Computed values

compound  case  functional  remark  gain of s electrons in the atom's sphere (relative to the same atom without the defect)
non-crystalline InGaZnO4 formed by cooling at 270 kelvin per picosecond  In atom (with a share of the trapped electrons; neighbours O at 2.05, 2.19, 2.25 and 2.27 Å; nearest metal Zn at 2.93 Å; 1.76 Å from the defect) at an O vacancy (charge 0; the missing O was bonded to 2 In and 1 Zn; nearest metals Zn at 1.7 Å, In at 1.8 Å, In at 2.3 Å, Ga at 3.2 Å and Ga at 3.2 Å)  r²SCAN  a learned potential made the glass  0.10